Simulation summary

| compound | case | functional | remark | slope of the migration barrier with tensile biaxial strain in the (001) plane (minimum over orientations) [meV/%] | slope of the migration barrier with tensile biaxial strain in the (001) plane (maximum over orientations) [meV/%] | slope of the migration barrier with tensile strain under uniaxial stress along [110] (minimum over orientations) [meV/%] | slope of the migration barrier with tensile strain under uniaxial stress along [110] (maximum over orientations) [meV/%] |
|---|---|---|---|---|---|---|---|
| cubic Y$_2$O$_3$ | interstitial Fe diffusion, path: the lowest for long-range travel, charge 0 | HSE06 | a rival form or path lies close; the supercell may bias an open shell's anisotropy; not checked against measurements | -78 | 35 | -60 | 56 |